Simulation summary

According to DFT (PBE), RuNi2Si6 [P-3m1] (biaxial ε∥ = +2.4%, (0001) plane) has an electronic density of states near the Fermi level (within about 0.2 eV) of 0.281 states/eV per atom.
According to DFT (PBEsol), a nanosheet of WHfSe4 has an electronic density of states near the Fermi level (within about 0.2 eV) of 0.529 states/eV per atom.